Calculated properties

detachment of acac from SiH$_3$ in SiH$_3$OC(CH$_3$)(CHC(CH$_3$)(O))* on Mo(111), with both fragments remaining adsorbed, acac: acetylacetonate / RPBE//rev-vdW-DF2 (remark: it probably has a faster way to split; only an estimate, as no saddle converged; the top lies below the separated reactants or products) / E$_{TS}$ − E(gas-phase reactant) -1.78 eV
SiF$_3$N(CH$_3$)$_2$* → N(CH$_3$)$_2$* + SiF$_3$* on the Si-terminated (10-11) surface of hexagonal MoSi$_2$ / RPBE//rev-vdW-DF2 (remark: the saddle is mainly another motion than the bond's breaking) / E$_{TS}$ − E(gas-phase reactant) 1.07 eV
the reaction Ru(C6H6)(chd)* → Ru(chd)* + C6H6* on Ru(0001) precovered with 1.3 chd per nm², 1.59 nm² cell, chd: 1,3-cyclohexadiene / rev-vdW-DF2 (remark: this method missed its lab check on clean surfaces' barriers; the search may have missed a lower arrangement of the layer; the path may rise further; any barrier to entering the layer is left out; only an estimate, as no saddle converged) / E$_{TS}$ − E(gas-phase reactant) -0.29 eV
*CO$_2$ → *CO + *O on Rh(211) predosed with oxygen to 15.0 atoms nm⁻², lateral cell area: 1.07 nm² / rev-vdW-DF2 (remark: this method missed its lab check on clean surfaces' barriers; the barrier may be too high, as the path starts above the reactants' lowest state; the layer rearranges into a higher form than its reference, and a lower one may exist; the search may have missed a lower arrangement of the layer) / E$_{TS}$ − E(gas-phase reactant) 2.27 eV
Co(0001) surface step *Co(acac)2 → *Co(CH$_3$C(O)CHC(CH$_2$)O)(acac) + *H, acac: acetylacetonate / RPBE//rev-vdW-DF2 (remark: it probably has a faster way to split) / E$_{TS}$ − E(gas-phase reactant) 1.86 eV
HCN* dissociation to CN* and H* on the Al/Ni-terminated NiAl(110) surface at a preadsorbed Al(CH$_3$) coverage of 7.5 nm⁻², lateral cell area: 0.94 nm² / RPBE//rev-vdW-DF2 (remark: the barrier may be too high, as the path starts above the reactants' lowest state; the saddle has no imaginary mode on a rigid slab; the layer rearranges into a higher form than its reference, and a lower one may exist) / E$_{TS}$ − E(gas-phase reactant) 2.31 eV / E$_{TS}$(covered) − E$_{TS}$(clean), both relative to the gas phase 1.65 eV
reaction Ir(MeCp)(chd)* → Ir(cyclo[CH2CHCHCHCHCH])(MeCp)* + H* on Ir(111) precovered with 3.7 NH per nm², 1.61 nm² cell, chd: 1,3-cyclohexadiene / RPBE//rev-vdW-DF2 (remark: the barrier may be too high, as the path starts above the reactants' lowest state; the layer rearranges into a higher form than its reference, and a lower one may exist; the search may have missed a lower arrangement of the layer) / E$_{TS}$ − E(gas-phase reactant) 2.04 eV
TiCl$_4$(ads) → TiCl$_3$(ads) + Cl(ads) on TiSi$_2$(111) (C54 phase, Si termination, Ti precoverage 17.6 nm⁻²), lateral cell area: 1.36 nm² / optB88-vdW//rev-vdW-DF2 (remark: the same calculation in rev-vdW-DF2 missed its lab check on clean surfaces' barriers; the program warned about an electronic state) / E$_{TS}$ − E(gas-phase reactant) -5.76 eV / E$_{TS}$(covered) − E$_{TS}$(clean), both relative to the gas phase -5.17 eV
reaction H2* → 2 H* on Al-terminated θ-CuAl2(001) precovered with 9.6 Cl per nm², lateral cell area: 1.46 nm² / rev-vdW-DF2 (remark: this method missed its lab check on clean surfaces' barriers; the layer has a lower arrangement that the search missed; the saddle has no imaginary mode on a rigid slab; the surface itself rearranges; may include a further rebuilding of the surface; DFT didn't follow the whole path) / E$_{TS}$ − E(gas-phase reactant) 0.95 eV
reaction Al(CH3CH(CH2)CH3)2(CH3O)* → Al(CH3CH(CH2)CH3)(CH3O)* + CH3CH(CH2)CH3* on Al-terminated Al3Ta(110) / optB88-vdW//rev-vdW-DF2 (remark: the same calculation in rev-vdW-DF2 missed its lab check; the path may not begin at the reactant's pose; the top lies below the separated reactants or products) / E$_{TS}$ − E(gas-phase reactant) -2.26 eV
loss of one Br atom from adsorbed SiBrCl$_3$ to the surface, forming SiCl$_3$* and Br*, on Si-terminated NbSi$_2$(10-12) / RPBE//rev-vdW-DF2 / E$_{TS}$ − E(gas-phase reactant) 0.86 eV
surface step AlH$_2$(N(CH$_3$)$_2$)* → AlH$_2$* + N(CH$_3$)$_2$* on the Al/Ir-terminated IrAl(110) surface / RPBE//rev-vdW-DF2 / E$_{TS}$ − E(gas-phase reactant) -1.54 eV